Calculated properties

crystal	symmetry	case	functional	remark	result
GaCo₅	C2/m	-	HSE	-	mean atomic volume 12.1 Å³/atom
InCu₈Mg₃	Cm	Mn_Cu (site 1 of 4), 1 out of 24	HISS	doubtful	total spin moment m_s of the cell 3.579 Bohr magnetons
Pt₂Fe	-	film, in (101̄0) orientation,, approximately 15 Å thick, with Os on the outermost Fe sites	HSE	doubtful	workfunction 4.93 eV
BiInCs₂I₆	R3̄	-	HSE	-	calculated electronic band gap 1.33 eV